Crystal, System, Functional, Remark, Total spin population on the Ba atoms [electrons], Total spin population on the Hf atoms [electrons], Total spin population on the O atoms [electrons], Total spin population on the Ti atoms [electrons]
monoclinic HfO₂, "titanium–barium complex (Ti_{Hf}–Ba_{Hf}), spin-1/2 center with charge -1 and roughly C1 symmetry", DD-PBE0 on HSE06 geometries, this charge is never the stable one, 0.01, -0.02, 1.01, -0.01